Calculated properties

Compound & Symmetry & System & Theory & Remark & Result \\
\hline
InTlYRbI6 & R3, No. 146 & - & DFT (PBEsol) & - & C33 11.92 GPa; C44 4.39 GPa; Γ-point frequency of the computational cell's topmost phonon branch 154.1 cm-1; energy relative to the composition-weighted average of RbYIn2I6 and RbYTl2I6 in their R3 forms -0.681 meV/atom; ν_H 0.408; polycrystalline longitudinal elastic wave velocity v_l 1.818 km s⁻¹ \\
BaCaAu2As2 & P-3m1 & (11-20) surface, 8.9 Å film & r2SCAN meta-GGA & - & ionization potential 3.35 eV \\
LaCaPTe & R3m, No. 160 & (11-20) surface, 10.8 Å thick film & DFT (PBEsol) & - & EA 3.19 eV \\
AuV4AsN2 & P-6m2, No. 187 & - & PBEsol+DMFT & - & computed energy gap 0.00 eV \\
TiWP2 & P-3m1 & - & HSEsol & - & density of states within about 0.2 eV of the Fermi energy 0.314 states/eV per atom; mean carrier speed at the Fermi energy 4.082 10⁵ m/s \\
CdYbGe & P31m, No. 157 & Zn on the Cd site (Zn_Cd), 1/9 substitution & r2SCAN meta-GGA & doubtful: two programs disagree under PBEsol & density of states within about 0.4 eV of the Fermi energy 3.076 states/eV per atom \\
Zn4CdMg2O7 & Cm, No. 8 & neutral vacant Mg site (Va_Mg) (site 1 of 2), cell size N_atoms = 28 & r2SCAN meta-GGA & - & largest on-site spin moment 0.442 μB \\
ordered Zr0.25Ti0.75Si0.875Ge0.125 & Cm, No. 8 & neutral vacant Si site (Va_Si) (site 4 of 5), 32-atom host supercell, chemical potentials taken from the elemental phases & SevenNet-l3i5 (machine-learned potential) & - & defect formation enthalpy ΔH_f 1.97 eV \\
TiSn4Se10 & C2/m & sheet, 1 layer & r2SCAN+D3(BJ) & - & ΔE_f -0.50 eV/atom \\
HfCaN2 & R-3m, No. 166 & - & HSE12s & - & computed energy gap 1.58 eV \\
Ir2MnMo & P4/mmm, No. 123 & neutral interstitial N atom (N_i), cell size N_atoms = 32 & r2SCAN meta-GGA & doubtful & density of states within about 0.4 eV of the Fermi energy 0.636 states/eV per atom; spin polarization P close to the Fermi level -1.28 %; total spin moment per cell 11.07 μB; largest on-site spin moment 2.747 μB \\
ordered Na2Al0.5Ga0.5F5 & C2/m, No. 12 & - & HSE06 hybrid DFT & - & computed energy gap 8.09 eV \\
Pt2Si3 & P63/mmc, No. 194 & Au on the Si site (Au_Si) (4-fold site), 1/18 substitution & HSE06 hybrid DFT & - & density of states within about 0.4 eV of the Fermi energy 0.221 states/eV per atom \\
CuCoCa2N2 & Pmmm, No. 47 & neutral vacant Co site (Va_Co), cell size N_atoms = 24 & DFT (PBEsol) & doubtful: the run may have ended in a false, metastable or unconverged electronic or spin state & computed HOMO-LUMO energy gap ΔE_HL 0.000 eV \\
Ag6Al & R-3 & (11-20) surface, 3.8 Å film & MS0 & doubtful & density of states within about 0.2 eV of the Fermi energy 0.309 states/eV per atom \\
Fe4Co3 & - & (001) film, about 10 Å thick ({100} on the underlying cubic axes), with Ru for the outermost Fe & MS-B86bl & - & magnetic moment per atom 2.06 μ_B/atom \\